| Compound | System | Method | Shortest adsorbate–surface O–Cu distance [Å] |
|---|---|---|---|
| Et2O adsorbed on bare Cu(111) | coverage 1.14 per nm², intact | rev-vdW-DF2 | 2.22 |